Calculations on RuCdO4 (space group P2/c) with r2SCAN yield a nearest neighbours (Ru–O) of 1.79 Å and a nearest neighbours (Cd–O) of 2.20 Å.
With r2SCAN, we obtain for Li2GaAlS4 (space group I-4) a nearest neighbours (Al–S) of 2.26 Å, a nearest neighbours (Ga–S) of 2.28 Å and a nearest neighbours (Li–S) of 2.43 Å.